Computed values

vdW-DF-C09 gives the (101) facet of scheelite-type CaWO$_4$ (thickness t = 4.7 Å) an electron affinity of 1.90 eV.
HSE06 gives the (10$\bar{1}$0) facet of hexagonal Nb$_2$RuCo$_3$ (P6$_3$/mmc, no. 194) (thickness t = 4.1 Å) a theoretical band gap of 0.00 eV.
HISS predicts that the (11-20) surface of MgZn2P2 (P-3m1) (3.9 Å film) has a theoretical smallest direct gap of 2.469 eV.
TM gives Ti2MoN3 (P4/mmm) a density of states within about 0.4 eV of the Fermi level of 0.721 states/eV per atom.
HSE06 gives the (100) facet of tetragonal InGa$_4$P$_2$As$_3$ (I$\bar{4}$m2, no. 119) (thickness t = 4.0 Å) a theoretical smallest direct gap of 2.183 eV.
HSE06 gives Sr2HfTe4 (Pbam) a formation energy of -1.46 eV per atom.
HSEsol predicts that the (010) facet of monoclinic Hg$_3$Zn$_2$Se$_2$Te$_3$ (Cm, no. 8) (thickness t = 8.7 Å) has an electron affinity of 4.03 eV.
PET-MAD-S 1.6 (machine-learned potential) gives Ta$_{W}^{0}$ in monoclinic Zr$_2$TaWC$_4$ (P2/m, no. 10) (pure-element reservoirs, 32-atom supercell) a formation energy of -1.72 eV.